First-principles data

Crystal & Space group & System & Functional & Theoretical band gap E$_{g}$ [eV] \\
\hline
Au$_{3}$In$_{5}$Sb & Imm2 & (010) surface, thickness t = 20.9 Å & r2SCAN+D3(BJ) & 0.00 \\
NiAgCu4 & P-3m1 & - & DFT (PBEsol) & 0.00 \\